Simulation summary

Crystal  Symmetry  Functional  Result
AlFe$_4$Zr  F$\bar{4}$3m, no. 216  r2SCAN meta-GGA  mean Zr Bader volume 13.6 Å3; mean Fe Bader volume 14.0 Å3; mean Al Bader volume 11.8 Å3
InPbF$_4$  P$\bar{1}$, no. 2  r2SCAN meta-GGA  mean Pb Bader volume 22.6 Å3; mean In Bader volume 18.7 Å3; mean F Bader volume 15.2 Å3
Sc$_4$AuCBi  Cmcm, no. 63  r2SCAN meta-GGA  mean Sc Bader volume 11.8 Å3; mean Au Bader volume 39.0 Å3; mean C Bader volume 16.6 Å3; mean Bi Bader volume 40.8 Å3
FrCmPo$_2$  R$\bar{3}$m, no. 166  r2SCAN+rVV10  mean Fr Bader volume 46.0 Å3; average Bader volume of Cm 23.7 Å3; mean Po Bader volume 52.7 Å3
AgPtTe4  C2/m  r2SCAN+rVV10  mean Ag Bader volume 19.8 Å3; mean Pt Bader volume 20.9 Å3; mean Te Bader volume 28.3 Å3
Hf$_3$GaN$_2$  P6$_3$/mmc, no. 194  r2SCAN meta-GGA  mean Ga Bader volume 21.6 Å3; mean Hf Bader volume 13.0 Å3; mean N Bader volume 11.9 Å3
YMnRuC2  I-4m2  r2SCAN meta-GGA  mean Y Bader volume 14.8 Å3; mean Mn Bader volume 9.4 Å3; mean Ru Bader volume 14.3 Å3; mean C Bader volume 12.7 Å3
Pt$_5$ScSb  P4/mmm, no. 123  r2SCAN meta-GGA  mean Sc Bader volume 9.1 Å3; mean Pt Bader volume 19.1 Å3; mean Sb Bader volume 16.7 Å3